[r2SCAN+rVV10] pristine Co(0001) surface, etch step NF3(g) → 2 F (each on 3 Co) + NF (on 3 Co) (NF3 breaking its N-F bond), in-plane supercell area: 0.84 nm2: net Bader charge on the reacting Co atom at the saddle point = 0.00 e, net Bader charge on the reacting N atom at the saddle point = 0.60 e, net Bader charge on the reacting F atom at the saddle point = -0.35 e